First-principles data

Experiment gives KPbPS4 (orthorhombic) a density of 3.665 g/cm³ (single crystal, calculated from lattice parameters, X-ray). Within r²SCAN+rVV10, KPbPS4 (P21/m, #11) is found to have an energy above hull of 0.0 meV/atom, a cohesive energy of 3.66 eV/atom, a density of 3.81 g/cm³ and a formation energy with spin-orbit coupling of -0.785 eV/atom. Within r²SCAN+rVV10, Ra2ZnBi2 (Ibam, #72) is found to have an energy above hull of 0.0 meV/atom, a cohesive energy of 2.86 eV/atom, a density of 7.80 g/cm³ and a formation energy with spin-orbit coupling of -0.827 eV/atom.